r2SCAN+rVV10 predicts that Cu2TiSe3 (C2/m) has a bulk modulus of 61 GPa. DFT-r2SCAN predicts that Ti4PbCa3O12 (Pm) has a bulk modulus of 150 GPa.